Compound; Symmetry; Case; Theory; Remark; Result
Rh₅ZrSi; P4/mmm; point defect Ag_Rh (11-fold site), 1-in-20 replacement; PET-OMat-S (machine-learned potential); -; substitution energy E_sub 0.89 eV
PtRh₄Mg₅; P4/mmm; (110) face, slab thickness = 4.4 Å; r²SCAN; -; N(E) within ~0.2 eV of EF 1.264 states/eV per atom
MnTiO₄; P2/c; (001) face, slab thickness = 7.3 Å; HISS; not the ground state; largest single-site spin moment (m_max) 2.738 μ_B
BiScO₃; P2₁/c; (001) face, slab thickness = 15.0 Å; PBEsol; -; electron affinity 2.69 eV
TaLaSr₂O₆; P2₁/c; neutral point defect Vac_Sr, vs. pure elements, 40 atoms/cell; SevenNet-l3i5+D3(BJ) (machine-learned potential); -; formation enthalpy 7.48 eV
CoRuMgGe; F4̄3m; -; r²SCAN; -; formation energy -0.11 eV per atom
ordered Sn₀.₂Ge₀.₈Te; Cm; (010) face, slab thickness = 6.3 Å; rev-vdW-DF2; doubtful: it includes the strain energy of another functional's geometry; surface formation energy 0.51 J/m²
Si₅C₇; Pmm2; point defect Bi_Si (site 4 of 5), 1-in-20 replacement; PET-OMAD-S (machine-learned potential); -; substitution energy E_sub 6.33 eV
RbK4CuSb2; R-3m; (11-20) surface, 11.8 Å film; HSE06; -; ionization potential (IP) 2.71 eV
WTa₂; I4/mmm; (001) face, slab thickness = 4.9 Å; r²SCAN; doubtful; N(E) within ~0.2 eV of EF 0.650 states/eV per atom
Pt₆HfY; P4/mmm; neutral point defect Vac_Pt (next to 8 Pt and 4 Y), vs. pure elements, 32 atoms/cell; r2SCAN+SOC; doubtful: it includes the strain energy of another functional's geometry; formation enthalpy 1.76 eV
Cu₂CoRu; P4/mmm; (110) face, slab thickness = 5.3 Å; PBEsol; -; computed VBM–CBM gap 0.00 eV
ordered Mg₁.₅Zn₁.₅La; R3m; -; r²SCAN; -; V/N 23.0 Å3/atom
GaAgS₂O₈; C2/m; -; HSE06; -; formation energy -1.46 eV per atom
YScPd2Ga2; P-3m1; (11-20) surface, 8.8 Å film; r²SCAN; -; surface formation energy 1.61 J/m²
IrBaGe; P2₁3; (001) face, slab thickness = 6.7 Å; HSE06; doubtful; computed VBM–CBM gap 0.22 eV